DFT results

## Si2GeN4 (P21/m, monoclinic), uniaxially strained by +1% along [100]
LDA results
remark: doubtful
electron band mass: 0.50 m0

## W3Ta (Pm-3n, cubic), +2% biaxial strain parallel to (110), zero out-of-plane strain
GGA-PBEsol results
calculated VBM–CBM gap: 0.0 eV

## VTiC2 (P4/mmm, tetragonal)
GGA-PBEsol results
θD from elastic constants: 976.1 K

## Fe2CoPt3Ni2 (Cmmm)
WC results
calculated VBM–CBM gap: 0.0 eV

## mercuric sulfide (HgS) (P3121, trigonal)
LDA results
remark: doubtful: it includes the strain energy of another functional's geometry
ΔEf: -0.2 eV atom⁻¹
experiment: formation enthalpy -58.2 kJ/mol, or -0.302 eV/atom (298 K, red form)

## HfRuCoNi (F-43m), on the lattice of TiRuCoNi
LDA (VWN) results
total magnetic moment per atom: 0.6 μB/atom

## ZnMg (P-6m2, hexagonal)
r²SCAN results
lowest optical phonon frequency at Γ (imaginary shown as negative): 140.5 cm^-1

## Ga3InO6 (R3, rhombohedral), uniaxially strained by -1.2% along [0001]
GFN1-xTB (tight binding) results
σ_uniaxial (tensile > 0): -1.823 GPa